formula & symmetry & method & result \\
\hline
Ti4MoWC4 & Pm & TM & DOS within ~0.4 eV of EF 0.389 states/eV per atom \\
ZnAu & P4/nmm & HSEsol & DOS within ~0.4 eV of EF 0.260 states/eV per atom \\
ScLuB4 & Pmmm & HSE06 & DOS within ~0.4 eV of EF 0.223 states/eV per atom; alloy formation enthalpy from the P6/mmm parent compounds ScB2 and LuB2 11.17 meV/atom \\
AgNa2Au & I-4m2 & LDA & DOS within ~0.4 eV of EF 0.278 states/eV per atom \\
NbMoW2 & P4/mmm & PBEsol & DOS within ~0.4 eV of EF 0.439 states/eV per atom; frequency of the highest optical mode at Γ in the computed cell 274.1 cm⁻¹; alloy formation enthalpy from the P4/mmm parent compounds NbW3 and NbMo3 12.75 meV/atom \\
HfScGe4 & Pm & BEEF-vdW & DOS within ~0.4 eV of EF 0.318 states/eV per atom \\
CaZn2AlGa & F222 & LDA & DOS within ~0.4 eV of EF 0.335 states/eV per atom; alloy formation enthalpy from the I4/mmm parent compounds CaZn2Al2 and CaZn2Ga2 -4.381 meV/atom \\
Ga3K3S3Te2Se & P31m & LDA & DOS within ~0.4 eV of EF 0.782 states/eV per atom \\
SrZnCdGeSi & C2 & HSE06 & DOS within ~0.4 eV of EF 0.186 states/eV per atom; frequency of the highest optical mode at Γ in the computed cell 347.4 cm⁻¹ \\
PtNi3Ti & Cm & r²SCAN & DOS within ~0.4 eV of EF 1.200 states/eV per atom; frequency of the highest optical mode at Γ in the computed cell 242.2 cm⁻¹; alloy formation enthalpy from the I4/m parent compounds TiNi4 and TiPt4 -50.96 meV/atom \\
Cr4Ti4CN3 & I4mm & r2SCAN+rVV10 & DOS within ~0.4 eV of EF 0.500 states/eV per atom; alloy formation enthalpy from the P4/nmm parent compounds TiCrN and TiCrC -0.641 meV/atom \\
Ti3AlC & Pm-3m & r2SCAN+rVV10 & DOS within ~0.4 eV of EF 0.645 states/eV per atom \\